Simulation summary

c-silicon, C-vacancy complex (Vac_Si–C_Si), charge -1, spin 1/2, about Cs symmetry, nucleus: Si with 4 Si at 2.34 to 2.38 Å, 5.91 Å from the atom with the most spin, mean of 2 alike by r2SCAN on HSE06 geometries (remark: the isotropic part lacks core polarization) -> isotropic ²⁹Si hyperfine coupling a -19.9 MHz, axial ²⁹Si hyperfine coupling b (A∥ = a + 2b) -3.54 MHz